Computed values

1. free-standing (001) slab of polar orthorhombic (Pca21) Hf$_{0.5}$Zr$_{0.5}$O$_{2}$ with 3 cation layers, spontaneous polarization along c, Hf/Zr/Hf/Zr plane sequence, 1 OH⁻/26 Å² added to the + face, 1 H⁺/26 Å² to the − face: r2SCAN+rVV10 (remark: not checked against measurements; the bare film is only metastable; sensitive to the arrangement of H) change in ionization potential relative to the bare film (from the bulk VBM, averaged over both surfaces) -0.41 eV